Simulation summary

Al3NiCoIrZr3 in P3, No. 143 / r²SCAN / lattice parameter a: 6.992 Å / lattice parameter c: 3.448 Å
Ge2BiNbO6 in P1 / rev-vdW-DF2 / lattice parameter a: 5.472 Å / b-axis lattice constant: 5.473 Å / lattice parameter c: 7.000 Å / volumetric mass density: 5.566 g cm⁻³ / mean nearest-neighbour (NN) spacing: 2.031 Å / avg. distance from Nb to its 6 NNs: 2.013 Å
Ga2AlAs3 in I-4m2, under -1.2% of biaxial strain in the (001) plane / GGA-PBEsol / lattice parameter a: 3.963 Å / lattice parameter c: 17.30 Å
In3AlAs4 in Amm2 / r²SCAN / lattice parameter a: 4.241 Å / b-axis lattice constant: 8.484 Å / lattice parameter c: 11.99 Å
LaCoAs2 in P4/nmm / r²SCAN / lattice parameter a: 4.017 Å / lattice parameter c: 10.09 Å
CsAuF6 in R-3m / HSE / lattice parameter a: 8.180 Å / lattice parameter c: 8.182 Å / volumetric mass density: 4.663 g cm⁻³ / mean nearest-neighbour (NN) spacing: 2.059 Å / minimum nearest-neighbour distance: 1.895 Å
In2Te in P-3m1, No. 164 / r²SCAN / lattice parameter a: 4.451 Å / lattice parameter c: 5.475 Å / volumetric mass density: 6.316 g cm⁻³ / mean nearest-neighbour (NN) spacing: 3.133 Å / minimum nearest-neighbour distance: 3.133 Å [expt.: In2Te (phase not stated): density 6.47 g/cm³]
Cu8Ti in I4/mmm, No. 139, Pt at the Cu position (Pt_Cu) (next to 10 Cu and 2 Ti), substituted fraction x = 1/24 / r²SCAN / lattice parameter a: 7.755 Å / lattice parameter c: 3.650 Å / mean dopant–neighbour distance over the 12 closest atoms: 2.617 Å / volumetric strain based on volume per atom: 1.261 %